Calculated properties

RaGa2SiSe6 [#1], neutral Se vacancy (site 2 of 6), 30-atom cell, from the pure elements
functional: r²SCAN
formation energy: 2.48 eV

Ti6Ru7Al16 [#225], neutral Ti vacancy, 29-atom cell, from the pure elements
functional: LAK
remark: doubtful: it includes the strain energy of another functional's geometry
formation energy: 1.97 eV